Calculated properties

Pt5Au4(100) [I4/mmm], 8.5 Å thin film by MACE-MPA-0 (machine-learned potential) => surface energy 1.50 J/m2
Cu2CdSiS4 [I-42m], (100) surface, 8.1 Å film by LDA => ionization energy 5.60 eV
Y5AgIn4 [P4/mmm] by PET-MAD-S 1.6 (machine-learned potential) => energy of formation -0.58 eV/atom
CaMg2Rh [Pnma] by HSE06 (remark: doubtful: it includes the strain energy of another functional's geometry) => energy of formation -0.45 eV/atom
MnFeHfSi2 [I-4m2] by SevenNet-l3i5 (machine-learned potential) => volume 14.0 Å³/atom
Hg5O4Cl2 [Ibam], N-on-O substitution, sublattice concentration 1/16 by PBEsol => net spin moment of the cell 1 μB, largest spin moment on one atom 0.571 μB
ramsdellite titanium dioxide, Cu-on-Ti substitution, sublattice concentration 1/8 by AK13 => net spin moment of the cell 1 μB, largest spin moment on one atom 0.541 μB
Si3GeC4 [Amm2] by HSE12 => hole mass (harmonic mean over directions) 0.739 m_e
Ba2TeH2 [I4/mmm] by r2SCAN => elastic constant C44 17.32 GPa, Poisson's ratio (Hill average) 0.262, longitudinal speed of sound in a polycrystal 3.367 km/s, transverse speed of sound in a polycrystal 1.914 km/s, elastic Debye temperature 211.2 K
V6Fe7 [R-3m], (10-11) surface, 3.9 Å film by r2SCAN (remark: doubtful) => net moment 1.22 μB/atom
H4NI [P4/nmm] by HSE06+D3 => calculated band gap 4.80 eV
sodium germanate [Cm], neutral Na monovacancy, 36-atom cell, chemical potentials of the pure elements by r2SCAN+rVV10 (remark: doubtful: it includes the strain energy of another functional's geometry) => defect formation energy 5.14 eV
Ni3Sn2 [R-3m], (10-11) surface, 8.8 Å film by PBEsol => surface energy 1.29 J/m2
Sr2Au3AgAl4 [C222], Zn-on-Al substitution (site 3 of 3), sublattice concentration 1/12 by r2SCAN+SOC => density of states within about 0.4 eV of the Fermi level 0.456 states/eV per atom
CdI2-type silicon disulfide, two-dimensional (2D) nanosheet, 3 ML by LDA => hole mass (harmonic mean over directions) 0.332 m_e
Mg6CdZnS8 [P4/mmm], As-on-S substitution (next to 6 Mg), sublattice concentration 1/16 by HSE06 (remark: doubtful) => calculated widest gap near the Fermi level 0.426 eV, net spin moment of the cell 1 μB, largest spin moment on one atom 0.444 μB